{"compound": "Ga2S2Te", "space_group": "I41md", "method": "DFT (r2SCAN)", "remark": "doubtful", "κ_L along the c axis at 300 K [W/m·K]": 4.625}